DFT results

formula, space group, system, method, result
Ge, Fd-3m, "Al on Ge's site at the perfect screw dislocation, Burgers vector 1/2⟨110⟩, line along ⟨110⟩, core structure: glide set, reconstructed with a double period, one defect per 16.1 Å of line", r2SCAN meta-GGA, "distance from Al to its nearest atom (in the bulk, charge -1) 2.45 Å; Löwdin charge of Al (in the bulk, charge -1) 0.14 e"
CdTe, No. 216, "Al on Cd's site at the Te core of the Frank partial of interstitial type, (111) stacking fault bounded by a 1/3⟨111⟩ partial running along ⟨110⟩, minimum-energy core found, linear defect density 1 per 18.5 Å", r2SCAN meta-GGA, "distance from Al to its nearest atom (at the core, charge +1) 2.59 Å; Löwdin charge of Al (at the core, charge +1) 0.22 e; distance of its best site from the core's centre (charge +1) 5.0 Å; excess Voronoi volume of its best site in the clean core (charge +1) -8.4 %"